First-principles data

Calculations on Pb8Sn2Se3S3Te4 (Amm2) with DFT-LDA (remark: doubtful: it includes the strain energy of another functional's geometry) yield a mixing energy relative to Pb4SnSe3Te2 and Pb4SnS3Te2 in the I4mm structure of 2.565 meV/atom.